Computed values

α-Al2O3, Na dopant on an Al site (Na(Al)), charge 0, spin 1, about C1 symmetry, nucleus: O with 3 Al at 1.87 to 1.96 Å and 1 Na at 2.11 Å, with the most spin, mean of 2 alike by HSE06 -> ¹⁷O isotropic hyperfine coupling constant -25.1 MHz, uniaxial hyperfine constant b of the oxygen-17 nucleus (A∥ = a + 2b) -51.3 MHz, nuclear quadrupole coupling constant of ¹⁷O -10.5 MHz, quadrupolar asymmetry parameter ηQ 0.22, N↑ − N↓ in the atom's Voronoi cell 0.630 electrons, Ns↑ − Ns↓ in the atom's PAW sphere 0.011 electrons
m-HfO2, interstitial Ag (Ag(i)), charge 0, spin 1/2, about C1 symmetry, nucleus: O with 4 Hf at 2.06 to 2.38 Å and 1 Ag at 2.32 Å, 2.32 Å from the atom with the most spin by DD-PBE0 on HSE06 geometries (remark: this charge is never the stable one) -> ¹⁷O isotropic hyperfine coupling constant -46.8 MHz, uniaxial hyperfine constant b of the oxygen-17 nucleus (A∥ = a + 2b) -9.38 MHz, nuclear quadrupole coupling constant of ¹⁷O 1.04 MHz, N↑ − N↓ in the atom's Voronoi cell 0.068 electrons